{"compound": "B2 ScAg", "space_group": "Pm-3m", "method": "DFT (PBEsol)", "bulk modulus [GPa]": 92}
{"compound": "zinc-blende InP", "space_group": "F-43m", "system": "+0.5% biaxial strain in the (001) plane", "method": "GW (G0W0 from PBE)", "calculated minimum direct energy gap [eV]": 0.960, "experiment": "unstrained InP (sphalerite, F-43m): band gap 1.35 eV (at Γ)"}